Relaxed structures from a DFT study of these cases:
- an N vacancy with added F near the interface of Si3N4 on the polar faces of Al0.25Ga0.75N
- an N vacancy near the interface of Si3N4 on the polar faces of Al0.25Ga0.75N

They can include metastable forms and reference structures, such as a clean host or a free molecule. Learned potentials proposed many of the starting structures, and made any amorphous part.

A periodic cell (Al20FGa55H21N145Si50, charge +1, net moment 1 μB), relaxed in r2SCAN:
292
Lattice="11.4786 0 0 -0.4415 11.4701 0 -0.3003 -0.2072 23.7841" pbc="T T T"
H 7.299 10.327 0.015
N 10.19 1.194 0.478
N 0.033 6.629 0.551
N 9.164 4.402 0.678
N 6.987 1.985 0.77
N 3.83 2.717 0.824
N 0.739 3.517 0.846
N 6.085 5.031 0.755
N 2.122 8.901 0.834
N 10.56 9.681 0.82
N 4.298 11.09 0.76
N 1.632 0.419 0.941
N 3.098 5.809 0.937
N 8.303 7.374 0.92
N 5.243 8.048 0.9
N 7.468 10.426 1.005
Ga 8.735 2.497 1.244
Ga 10.136 7.861 1.338
Al 9.249 10.968 1.319
Ga 6.533 0.283 1.412
Ga 3.356 0.899 1.432
Al 0.4 1.676 1.359
Ga 5.687 3.192 1.391
Ga 2.576 4.101 1.45
Ga 10.942 4.871 1.404
Ga 7.831 5.576 1.44
Al 4.76 6.276 1.44
Ga 1.79 7.053 1.372
Al 0.839 10.19 1.41
Ga 6.985 8.636 1.539
Ga 3.901 9.339 1.482
N 8.794 2.524 3.249
N 9.233 10.946 3.234
N 0.36 1.762 3.272
N 5.668 3.333 3.347
N 10.967 4.856 3.313
N 10.108 7.852 3.296
N 0.864 10.084 3.321
N 6.532 0.218 3.36
N 3.496 0.966 3.376
N 2.58 4.066 3.397
N 7.831 5.557 3.365
N 4.829 6.34 3.363
N 1.739 7.122 3.368
N 6.954 8.623 3.448
N 3.902 9.332 3.408
Ga 1.69 0.455 3.912
Ga 10.1 1.253 3.94
Ga 7.002 2.025 3.924
Ga 9.206 4.295 3.949
Al 3.048 5.839 3.916
Ga 10.553 9.659 3.93
Ga 3.91 2.765 3.978
Ga 0.81 3.527 3.96
Al 6.093 5.069 3.967
Ga -0.027 6.62 3.99
Ga 8.338 7.354 3.974
Al 5.221 8.091 4.003
Al 2.145 8.867 3.987
Ga 7.459 10.446 3.962
Ga 4.351 11.155 4.023
N 3.01 5.861 5.843
N 1.706 0.476 5.884
N 10.105 1.246 5.893
N 7.002 1.978 5.896
N 3.913 2.769 5.92
N 0.787 3.561 5.916
N 9.267 4.316 5.901
N 6.122 5.062 5.854
N -0.019 6.577 5.948
N 8.35 7.379 5.917
N 5.203 8.15 5.884
N 2.178 8.868 5.891
N 10.547 9.666 5.887
N 7.433 10.475 5.915
N 4.385 11.149 5.975
Al 6.561 0.237 6.524
Ga 3.469 0.983 6.547
Ga 0.396 1.754 6.544
Ga 8.771 2.519 6.515
Ga 5.686 3.278 6.529
Ga 2.585 4.066 6.508
Al 10.997 4.818 6.518
Ga 7.89 5.572 6.489
Ga 4.788 6.341 6.502
Al 1.737 7.114 6.484
Ga 10.128 7.89 6.534
Ga 6.987 8.666 6.492
Al 3.907 9.389 6.513
Ga 0.849 10.162 6.533
Ga 9.22 10.937 6.533
N 6.56 0.25 8.429
N 11.017 4.815 8.423
N 7.861 5.576 8.43
N 1.747 7.121 8.382
N 6.963 8.655 8.442
N 3.938 9.361 8.405
N 3.443 1.027 8.506
N 0.431 1.719 8.514
N 8.776 2.533 8.463
N 5.66 3.315 8.488
N 2.633 4.025 8.47
N 4.847 6.349 8.46
N 10.129 7.931 8.502
N 0.87 10.21 8.511
N 9.227 10.942 8.491
Ga 9.23 4.333 9.038
Al 6.131 5.071 9.032
Ga -0.002 6.614 9.016
Ga 8.315 7.383 8.99
Al 5.236 8.125 9.013
Al 1.741 0.478 9.141
Ga 10.104 1.265 9.106
Ga 6.999 2.027 9.114
Al 3.929 2.778 9.087
Ga 0.868 3.528 9.111
Ga 3.049 5.831 9.067
Ga 2.181 8.884 9.107
Ga 7.44 10.442 9.08
Ga 4.334 11.171 9.053
Ga 10.585 9.741 9.156
N 6.171 5.088 10.913
N 8.361 7.415 10.924
N 5.231 8.143 10.901
N 3.943 2.787 10.976
N 9.254 4.348 10.981
N 2.99 5.857 11.01
N 0.019 6.673 10.991
N 7.448 10.445 11.042
N 4.291 11.1 10.987
N 1.696 0.465 11.051
N 10.087 1.319 11.052
N 7.068 2.022 11.093
N 0.844 3.503 11.112
N 2.213 8.833 11.089
N 10.581 9.775 11.229
Ga 10.125 7.937 11.383
Ga 11.039 4.884 11.546
Ga 4.806 6.332 11.53
Ga 6.99 8.643 11.549
Ga 6.477 0.207 11.629
Al 0.378 1.709 11.629
Al 8.819 2.607 11.603
Ga 5.701 3.313 11.646
Ga 7.901 5.637 11.56
Al 3.965 9.336 11.592
Ga 3.484 1.001 11.696
Ga 2.642 4.053 11.722
Al 1.735 7.096 11.678
Ga 9.136 11.062 11.761
Ga 0.981 10.155 11.854
H 0.268 1.454 13.204
H 3.635 1.07 13.27
N 9.044 2.974 13.416
N 4.883 6.275 13.438
F 9.713 8.085 13.406
N 6.965 8.294 13.445
N 5.663 11.312 13.446
N 11.043 5.152 13.543
N 8.295 5.834 13.467
N 5.639 3.541 13.552
N 2.912 4.278 13.61
N 1.624 7.142 13.576
N 4.11 8.851 13.567
N 9.044 -0.008 13.793
H 0.05 4.269 13.796
N 1.549 9.814 13.81
H 6.586 3.726 13.874
H 4.363 9.808 13.886
Si 9.299 4.587 13.972
Si 8.298 7.425 14.036
Si 5.452 7.719 14.049
Si 4.536 4.756 14.117
H 0.422 2.442 14.346
Si 2.502 8.44 14.309
H 9.347 10.982 14.344
Si 5.507 1.185 14.479
Si 6.98 11.157 14.502
Si 8.821 1.718 14.569
Si 0.63 6.258 14.584
N 0.558 3.212 15.019
Si 2.19 3.709 15.021
N 7.246 1.354 15.106
Si 0.882 10.546 15.131
N 1.504 0.735 15.413
N 9.281 4.323 15.63
N 10.662 10.566 15.572
N 3.363 2.634 15.664
N 8.519 7.868 15.695
N 10.059 1.767 15.815
N 5.723 7.646 15.761
N 6.621 10.163 15.829
N 4.608 0.289 15.865
N 4.577 4.856 15.871
N -0.325 6.739 15.941
N 1.758 5.287 15.988
N 2.848 8.021 15.992
Si 10.633 3.361 16.059
Si -0.126 0.736 16.168
Si 3.017 1.082 16.182
H 9.14 5.093 16.27
Si 7.064 8.586 16.318
Si 4.458 3.357 16.778
Si 9.841 7.561 16.762
Si 4.399 7.888 16.765
N 1.307 9.958 16.772
Si 5.262 10.793 16.834
H 6.336 2.097 16.889
Si 3.322 5.433 16.924
Si 0.416 5.642 17.133
Si -0.337 10.148 17.195
N 11.085 4.106 17.519
Si 2.535 9.112 17.496
N 4.28 9.484 17.471
N 5.609 2.38 17.557
H 6.827 6.024 17.667
N 2.535 1.337 17.799
N 10.328 8.861 17.826
N -0.149 0.261 17.894
N 3.283 4.026 17.913
N 9.418 6.392 17.936
N 3.968 6.659 17.924
N 6.845 0.112 18.046
N 7.118 8.736 18.023
H 1.988 0.604 18.224
H 8.738 2.071 18.499
N 0.614 6.667 18.504
Si 7.93 5.96 18.641
Si 7.364 10.344 18.749
Si 2.593 2.735 18.766
Si 5.88 1.274 18.985
N 9.615 2.145 19.012
Si 10.036 3.818 18.964
N 8.341 4.389 19.183
N 2.083 8.807 19.217
Si 10.352 0.634 19.311
Si 10.549 6.473 19.271
N 8.969 10.625 19.383
Si 10.102 9.26 19.524
Si 6.491 8.093 19.578
Si 4.245 6.239 19.652
N 4.94 -0.066 19.784
N 1.248 3.002 19.837
N 3.775 2.328 19.927
Si 1.605 7.234 19.855
N 5.398 4.875 19.96
N 10.895 4.934 19.962
N 7.492 6.824 20.093
N 4.876 7.881 20.099
N 6.368 2.458 20.212
N 2.56 5.822 20.168
N 9.884 7.737 20.191
N 6.608 9.728 20.169
Si 7.089 4.017 20.282
N 2.118 0.304 20.366
Si 1.104 4.623 20.5
N -0.04 9.857 20.481
Si 1.705 10.047 20.452
Si 3.747 0.762 20.616
Si 4.868 3.364 20.594
Si 4.758 9.726 20.645
Si 1.103 1.571 20.928
N 10.971 0.899 21.022
H -0.404 10.666 21.002
Si 8.671 7.342 21.338
N 0.692 7.345 21.443
H 0.162 8.217 21.398
N 3.122 9.857 21.531
Si 7.234 10.075 21.771
N 8.349 0.26 22.019
N 7.331 4.303 22.018
N 4.491 3.646 22.25
N 0.753 4.813 22.204
N 9.53 6.01 22.229
N 8.173 8.721 22.17
N 5.508 10.141 22.248
N 4.058 0.947 22.297
H 7.544 0.806 22.351
Si 9.787 1.235 22.391
N 1.652 2.286 22.401
N 10.09 3.016 22.379
H 5.463 6.127 22.362
Si -0.18 6.227 22.529
Si 8.94 4.384 22.689
Si 5.752 4.743 22.788
Si 4.034 10.833 22.795
Si 3.411 2.411 22.891
Si 0.35 3.331 22.911
H 1.897 8.673 23.597
H 10.212 9.453 23.58
H 7.946 7.33 23.694
H 4.976 7.902 23.663

A periodic cell (Al20FGa55H21N145Si50), relaxed in r2SCAN:
292
Lattice="11.4786 0 0 -0.4415 11.4701 0 -0.3003 -0.2072 23.7841" pbc="T T T"
H 7.262 10.322 0.005
N 10.195 1.194 0.468
N 0.041 6.623 0.539
N 9.177 4.402 0.674
N 6.988 1.976 0.776
N 3.833 2.708 0.828
N 0.75 3.513 0.834
N 6.09 5.023 0.762
N 2.117 8.893 0.834
N 10.556 9.675 0.813
N 4.307 11.069 0.762
N 1.63 0.411 0.938
N 3.095 5.798 0.937
N 8.299 7.366 0.908
N 5.236 8.036 0.901
N 7.463 10.418 0.99
Ga 8.739 2.492 1.235
Ga 10.135 7.852 1.326
Al 9.243 10.963 1.305
Ga 6.534 0.274 1.416
Ga 3.356 0.885 1.427
Al 0.4 1.672 1.353
Ga 5.686 3.183 1.392
Ga 10.952 4.865 1.396
Ga 7.835 5.567 1.439
Al 4.757 6.263 1.443
Ga 1.787 7.043 1.373
Al 0.831 10.183 1.408
Ga 2.577 4.09 1.453
Ga 6.981 8.628 1.53
Ga 3.893 9.325 1.486
N 8.78 2.512 3.247
N 9.215 10.935 3.224
N 0.346 1.751 3.269
N 5.649 3.316 3.349
N 10.955 4.842 3.307
N 10.089 7.839 3.286
N 0.846 10.073 3.319
N 6.514 0.204 3.362
N 3.476 0.95 3.376
N 2.562 4.053 3.401
N 7.814 5.542 3.362
N 4.808 6.325 3.365
N 1.721 7.109 3.368
N 6.934 8.611 3.44
N 3.879 9.318 3.412
Ga 1.67 0.44 3.92
Ga 10.085 1.237 3.941
Ga 6.986 2.011 3.925
Ga 9.193 4.283 3.948
Al 3.024 5.826 3.926
Ga 10.532 9.646 3.927
Ga 3.888 2.749 3.982
Ga 0.79 3.515 3.968
Al 6.072 5.052 3.964
Ga -0.047 6.606 3.991
Ga 8.318 7.34 3.97
Al 5.199 8.076 4.003
Al 2.118 8.852 3.996
Ga 7.443 10.433 3.961
Ga 4.33 11.141 4.026
N 6.08 5.039 5.846
N 1.669 0.456 5.895
N 10.078 1.224 5.895
N 6.969 1.959 5.896
N 3.871 2.747 5.925
N 0.75 3.547 5.925
N 9.239 4.299 5.899
N 2.968 5.845 5.852
N -0.055 6.56 5.94
N 8.312 7.358 5.906
N 5.162 8.129 5.88
N 2.134 8.85 5.901
N 10.512 9.649 5.879
N 7.404 10.46 5.912
N 4.348 11.129 5.978
Al 6.526 0.215 6.525
Ga 8.743 2.499 6.511
Ga 5.646 3.256 6.528
Ga 2.546 4.048 6.524
Al 10.963 4.811 6.537
Ga 7.849 5.549 6.482
Ga 4.749 6.318 6.505
Al 1.688 7.095 6.507
Ga 10.091 7.873 6.535
Ga 6.948 8.648 6.485
Al 3.865 9.367 6.516
Ga 9.193 10.913 6.549
Ga 3.429 0.961 6.562
Ga 0.363 1.739 6.564
Ga 0.8 10.143 6.563
N 6.508 0.224 8.428
N 10.97 4.817 8.441
N 7.791 5.537 8.411
N 1.676 7.098 8.404
N 6.899 8.637 8.421
N 3.882 9.335 8.404
N 3.388 0.997 8.525
N 0.391 1.709 8.537
N 8.737 2.506 8.454
N 5.6 3.278 8.486
N 2.581 4.003 8.484
N 4.792 6.313 8.461
N 10.063 7.913 8.474
N 0.8 10.187 8.543
N 9.191 10.912 8.505
Ga 9.176 4.319 9.028
Al 6.071 5.029 9.037
Ga 8.262 7.355 8.971
Al 5.179 8.091 9.006
Ga 10.062 1.237 9.115
Ga 6.96 2.004 9.09
Al 3.867 2.752 9.1
Ga 0.81 3.529 9.145
Ga 2.986 5.813 9.083
Ga -0.094 6.638 9.099
Ga 2.12 8.861 9.12
Ga 7.398 10.412 9.071
Ga 4.282 11.137 9.061
Al 1.683 0.452 9.177
Ga 10.514 9.67 9.236
N 8.217 7.361 10.847
N 6.078 4.992 10.931
N 5.141 8.086 10.885
N 3.87 2.757 10.998
N 9.18 4.333 10.954
N 2.925 5.836 11.025
N -0.102 6.724 11.05
N 7.398 10.419 11.029
N 4.239 11.057 11.004
N 1.651 0.453 11.105
N 10.042 1.308 11.058
N 7.027 1.994 11.066
N 2.15 8.813 11.091
N 0.781 3.517 11.154
N 10.499 9.729 11.28
Ga 10.943 4.915 11.546
Ga 7.811 5.613 11.549
Ga 4.743 6.275 11.547
Ga 6.906 8.603 11.509
Ga 6.444 0.178 11.58
Al 8.776 2.604 11.587
Ga 5.637 3.225 11.619
Al 3.899 9.28 11.6
Ga 3.446 0.966 11.717
Al 0.322 1.717 11.664
Al 1.657 7.079 11.686
Ga 2.582 4.057 11.783
Ga 9.853 7.925 11.81
Ga 9.095 11.038 11.755
Ga 0.908 10.109 11.88
H 0.206 1.519 13.243
H 3.712 1.123 13.291
N 6.099 0.027 13.417
N 8.98 3.002 13.395
N 4.986 6.111 13.446
N 6.888 8.323 13.398
N 10.815 5.338 13.495
N 8.058 5.799 13.468
N 1.655 7.057 13.589
N 4.101 8.731 13.556
N 5.581 3.145 13.714
N 2.965 4.24 13.655
N 9.033 0.026 13.787
Si 8.369 7.506 13.787
N 1.633 9.832 13.815
H 6.556 3.397 13.916
H -0.032 4.61 13.91
H 4.355 9.667 13.918
Si 9.146 4.635 13.955
Si 5.474 7.615 14.037
F 10.931 8.225 14.012
Si 4.562 4.649 14.202
H 0.432 2.686 14.258
Si 0.132 6.777 14.276
Si 2.493 8.375 14.319
H 9.336 11.004 14.334
Si 5.613 1.357 14.445
Si 6.971 11.207 14.469
Si 8.857 1.753 14.556
N 0.549 3.424 14.968
N 7.277 1.409 15.13
Si 2.193 3.873 15.118
Si 0.936 10.608 15.099
N 1.552 0.814 15.369
N 10.706 10.653 15.518
N 9.223 4.354 15.615
N 8.574 7.911 15.568
N 3.397 2.726 15.712
N 5.742 7.649 15.745
N 4.685 0.457 15.773
N 10.113 1.842 15.763
N 6.628 10.184 15.765
N 4.737 4.826 15.935
N -0.291 6.71 15.939
Si 10.627 3.462 16.02
N 2.867 8.048 16.016
Si -0.079 0.809 16.125
Si 3.049 1.166 16.148
H 9.081 5.132 16.247
Si 7.113 8.588 16.228
N 1.981 5.221 16.261
Si 9.852 7.569 16.697
N 1.327 10.025 16.743
Si 4.569 3.337 16.838
Si 4.435 7.925 16.76
Si 5.307 10.857 16.77
H 6.456 2.063 16.918
Si 3.485 5.387 17.048
Si 0.547 5.677 17.074
Si -0.33 10.196 17.137
Si 2.552 9.159 17.447
N 4.295 9.572 17.397
N -0.381 4.159 17.487
N 5.731 2.362 17.577
H 6.832 6.024 17.665
N 2.614 1.349 17.792
N 10.346 8.895 17.762
N -0.123 0.311 17.85
N 9.415 6.43 17.902
N 6.893 0.116 18.019
N 4.1 6.689 17.951
N 7.146 8.752 17.962
N 3.528 4 18.056
H 2.055 0.615 18.199
H 8.761 2.108 18.49
N 0.639 6.707 18.476
Si 7.949 5.978 18.62
Si 7.411 10.345 18.707
Si 2.694 2.732 18.792
Si 10.072 3.853 18.921
Si 5.953 1.269 19.002
N 9.644 2.177 18.991
N 8.372 4.418 19.182
Si 10.576 6.491 19.211
N 2.134 8.833 19.181
Si 10.385 0.665 19.272
N 9.013 10.646 19.341
Si 6.532 8.116 19.536
Si 10.143 9.274 19.467
Si 4.303 6.269 19.675
N 5.006 -0.063 19.799
N 1.314 3.022 19.819
Si 1.632 7.258 19.815
N 10.931 4.959 19.935
N 3.823 2.301 19.986
N 5.449 4.894 20.019
N 2.597 5.855 20.143
N 7.522 6.851 20.072
N 4.927 7.918 20.108
N 6.666 9.743 20.142
N 6.421 2.471 20.227
N 9.922 7.754 20.152
Si 7.125 4.045 20.287
N 2.163 0.311 20.358
N -0.002 9.874 20.428
Si 1.743 10.055 20.42
Si 1.136 4.645 20.472
Si 3.797 0.736 20.642
Si 4.915 3.361 20.612
Si 4.809 9.729 20.637
Si 1.145 1.586 20.904
N 11.007 0.922 20.993
H -0.37 10.679 20.951
Si 8.713 7.361 21.305
N 0.724 7.365 21.429
H 0.181 8.227 21.378
N 3.164 9.869 21.512
Si 7.283 10.081 21.749
N 8.385 0.271 21.992
N 7.36 4.321 22.028
N 0.783 4.822 22.183
N 9.559 6.023 22.208
N 8.225 8.735 22.156
N 5.554 10.142 22.24
H 7.575 0.818 22.307
N 4.089 0.934 22.323
N 4.523 3.639 22.266
Si 9.819 1.248 22.365
N 1.679 2.289 22.391
N 10.117 3.028 22.37
H 5.481 6.138 22.388
Si -0.152 6.236 22.504
Si 8.967 4.399 22.684
Si 5.774 4.747 22.793
Si 4.069 10.818 22.796
Si 3.434 2.405 22.891
Si 0.379 3.34 22.894
H 1.888 8.662 23.597
H 10.202 9.442 23.573
H 7.945 7.313 23.68
H 4.963 7.885 23.664

A periodic cell (Al20FGa55H21N145Si50, charge +2), relaxed in r2SCAN:
292
Lattice="11.4786 0 0 -0.4415 11.4701 0 -0.3003 -0.2072 23.7841" pbc="T T T"
H 7.311 10.306 0.015
N 10.182 1.2 0.475
N 0.024 6.635 0.552
N 9.156 4.409 0.679
N 6.98 1.987 0.773
N 3.822 2.721 0.827
N 0.732 3.523 0.847
N 6.076 5.033 0.761
N 2.116 8.902 0.839
N 10.554 9.684 0.823
N 4.289 11.093 0.757
N 1.626 0.421 0.944
N 3.09 5.81 0.945
N 8.295 7.376 0.925
N 5.236 8.05 0.907
N 7.463 10.425 1.006
Ga 8.728 2.501 1.243
Ga 10.128 7.865 1.341
Al 9.243 10.971 1.32
Ga 6.528 0.281 1.407
Ga 3.349 0.901 1.434
Al 0.393 1.679 1.357
Ga 5.679 3.193 1.394
Ga 10.934 4.875 1.406
Ga 7.823 5.578 1.446
Al 4.752 6.278 1.447
Ga 1.783 7.055 1.375
Al 0.832 10.192 1.412
Ga 2.568 4.103 1.455
Ga 6.977 8.637 1.545
Ga 3.895 9.341 1.484
N 9.228 10.943 3.238
N 0.355 1.76 3.273
N 8.788 2.521 3.252
N 10.961 4.853 3.318
N 10.101 7.849 3.301
N 0.859 10.082 3.325
N 6.527 0.212 3.361
N 3.491 0.961 3.38
N 5.662 3.328 3.353
N 2.574 4.061 3.404
N 7.824 5.554 3.37
N 4.823 6.335 3.371
N 1.734 7.119 3.375
N 3.897 9.329 3.414
N 6.948 8.619 3.455
Ga 1.684 0.452 3.91
Ga 10.095 1.249 3.939
Ga 6.997 2.019 3.922
Ga 9.2 4.292 3.949
Al 3.042 5.835 3.918
Ga 10.548 9.655 3.93
Ga 3.904 2.76 3.98
Ga 0.804 3.523 3.961
Al 6.087 5.063 3.969
Ga -0.033 6.616 3.991
Ga 8.332 7.348 3.977
Al 5.215 8.085 4.007
Al 2.139 8.864 3.989
Ga 7.454 10.442 3.961
Ga 4.346 11.151 4.024
N 1.702 0.468 5.89
N 10.103 1.237 5.897
N 6.998 1.967 5.901
N 3.907 2.759 5.928
N 0.783 3.551 5.922
N 9.262 4.308 5.906
N 6.117 5.05 5.86
N 3.007 5.851 5.851
N 8.346 7.367 5.924
N 5.198 8.136 5.893
N 2.173 8.86 5.898
N 10.544 9.658 5.892
N 7.429 10.465 5.92
N -0.023 6.568 5.952
N 4.38 11.138 5.983
Al 6.557 0.225 6.522
Ga 3.464 0.972 6.546
Ga 0.394 1.743 6.546
Ga 8.769 2.509 6.508
Ga 5.682 3.265 6.525
Ga 2.58 4.056 6.508
Al 10.992 4.809 6.515
Ga 7.884 5.56 6.491
Ga 4.785 6.325 6.506
Al 1.733 7.104 6.483
Ga 10.124 7.88 6.53
Ga 6.982 8.654 6.489
Al 3.902 9.376 6.513
Ga 0.845 10.155 6.534
Ga 9.216 10.928 6.529
N 6.557 0.23 8.436
N 11.014 4.802 8.424
N 7.85 5.557 8.441
N 1.745 7.105 8.386
N 6.958 8.637 8.445
N 3.936 9.34 8.411
N 3.441 1.01 8.518
N 0.433 1.703 8.528
N 8.777 2.518 8.463
N 5.655 3.293 8.495
N 2.629 4.011 8.479
N 4.849 6.321 8.476
N 10.126 7.918 8.505
N 0.869 10.203 8.524
N 9.223 10.929 8.494
Ga 9.229 4.32 9.03
Al 6.129 5.039 9.043
Ga -0.006 6.601 9.01
Ga 8.312 7.366 8.982
Al 5.234 8.098 9.009
Ga 4.329 11.149 9.044
Ga 10.103 1.25 9.101
Ga 7.004 2.01 9.092
Al 3.923 2.762 9.08
Ga 0.861 3.515 9.108
Ga 3.045 5.817 9.066
Ga 2.174 8.868 9.102
Ga 10.582 9.728 9.148
Ga 7.44 10.42 9.071
Al 1.743 0.467 9.155
N 8.356 7.392 10.919
N 5.227 8.095 10.904
N 3.936 2.769 10.988
N 9.255 4.335 10.975
N 6.17 5.018 10.954
N 2.986 5.841 11.021
N 0.014 6.661 10.987
N 7.448 10.416 11.045
N 4.288 11.066 10.993
N 1.72 0.463 11.096
N 10.091 1.303 11.054
N 7.077 1.998 11.082
N 0.838 3.492 11.117
N 2.205 8.815 11.087
N 10.579 9.766 11.233
Ga 10.12 7.925 11.371
Ga 11.031 4.876 11.541
Ga 4.805 6.283 11.531
Ga 6.984 8.611 11.54
Ga 6.487 0.182 11.586
Al 0.374 1.705 11.641
Al 8.827 2.597 11.593
Ga 5.699 3.243 11.623
Ga 7.91 5.618 11.561
Al 3.958 9.291 11.581
Ga 3.513 0.981 11.686
Ga 2.622 4.046 11.718
Al 1.724 7.083 11.674
Ga 9.134 11.049 11.752
Ga 0.978 10.134 11.857
H 0.245 1.473 13.216
H 3.831 1.165 13.293
N 6.076 -0.014 13.412
N 9.025 2.986 13.405
N 4.983 6.116 13.442
F 9.702 8.086 13.396
N 6.941 8.26 13.433
N 11.028 5.154 13.542
N 8.286 5.833 13.467
N 2.893 4.244 13.613
N 1.611 7.133 13.573
N 4.113 8.759 13.552
N 5.543 3.172 13.715
N 9.008 0.019 13.799
H 0.035 4.273 13.795
N 1.571 9.821 13.806
H 4.386 9.698 13.899
H 6.504 3.419 13.976
Si 9.288 4.593 13.973
Si 8.292 7.426 14.031
Si 5.46 7.622 14.045
Si 4.499 4.657 14.166
Si 2.489 8.425 14.309
Si 5.532 1.334 14.405
H 0.396 2.46 14.351
H 9.302 10.997 14.356
Si 6.94 11.221 14.482
Si 8.819 1.743 14.565
Si 0.599 6.269 14.581
N 0.529 3.22 15.036
Si 2.146 3.735 15.042
N 7.219 1.426 15.096
Si 0.88 10.56 15.116
N 1.504 0.754 15.381
N 10.657 10.59 15.545
N 9.251 4.326 15.631
N 3.353 2.683 15.667
N 8.502 7.893 15.682
N 4.634 0.439 15.766
N 10.04 1.778 15.813
N 5.71 7.652 15.755
N 6.586 10.195 15.776
N 4.576 4.864 15.892
N -0.35 6.753 15.933
N 1.739 5.303 15.985
N 2.828 8.014 15.99
Si 10.602 3.375 16.076
Si -0.132 0.755 16.151
Si 3 1.128 16.154
H 9.102 5.099 16.267
Si 7.044 8.618 16.291
Si 4.427 3.387 16.828
Si 9.819 7.581 16.758
Si 4.387 7.928 16.753
N 1.289 9.975 16.751
Si 5.258 10.871 16.777
H 6.33 2.164 16.916
Si 3.304 5.474 16.927
Si 0.392 5.663 17.134
Si -0.356 10.168 17.176
N 4.245 9.566 17.382
N 11.067 4.128 17.522
Si 2.513 9.138 17.485
N 5.588 2.416 17.577
H 6.816 6.039 17.659
N 2.534 1.365 17.778
N 10.309 8.885 17.81
N -0.157 0.283 17.873
N 3.244 4.065 17.925
N 9.403 6.411 17.931
N 3.964 6.698 17.919
N 6.826 0.15 18.017
N 7.088 8.777 17.995
H 2.009 0.619 18.212
H 8.711 2.097 18.529
N 0.599 6.694 18.495
Si 7.914 5.978 18.639
Si 7.345 10.378 18.731
Si 2.572 2.755 18.773
Si 5.863 1.297 18.993
N 9.608 2.168 19.003
Si 10.022 3.841 18.973
N 8.328 4.411 19.187
N 2.078 8.832 19.201
Si 10.345 0.657 19.3
Si 10.535 6.497 19.269
N 8.955 10.653 19.358
Si 10.085 9.284 19.512
Si 6.481 8.126 19.562
Si 4.236 6.267 19.654
N 4.929 -0.046 19.775
N 1.232 3.02 19.838
Si 1.592 7.258 19.85
N 3.768 2.345 19.917
N 5.383 4.897 19.958
N 10.885 4.96 19.96
N 7.477 6.855 20.079
N 4.865 7.917 20.08
N 6.357 2.478 20.217
N 2.55 5.851 20.163
N 9.867 7.763 20.183
N 6.6 9.76 20.154
N 2.108 0.327 20.35
Si 7.077 4.038 20.289
Si 1.694 10.07 20.44
Si 1.091 4.645 20.503
N -0.051 9.88 20.457
Si 3.737 0.778 20.616
Si 4.853 3.385 20.597
Si 4.746 9.747 20.641
Si 1.09 1.587 20.928
N 10.96 0.914 21.014
H -0.416 10.684 20.987
Si 8.656 7.366 21.334
N 0.675 7.365 21.434
H 0.142 8.235 21.39
N 3.109 9.878 21.519
Si 7.22 10.101 21.763
N 8.336 0.283 22.011
N 7.319 4.324 22.02
N 0.743 4.83 22.204
N 9.516 6.031 22.224
N 8.158 8.745 22.162
N 5.495 10.159 22.237
H 7.532 0.83 22.346
N 4.047 0.961 22.294
N 4.476 3.661 22.251
Si 9.776 1.25 22.389
N 1.642 2.3 22.399
N 10.081 3.031 22.375
H 5.446 6.14 22.371
Si -0.193 6.244 22.529
Si 8.929 4.401 22.691
Si 5.739 4.755 22.797
Si 4.021 10.845 22.793
Si 3.4 2.422 22.895
Si 0.34 3.346 22.912
H 1.889 8.674 23.601
H 10.207 9.456 23.583
H 7.936 7.325 23.698
H 4.97 7.9 23.67
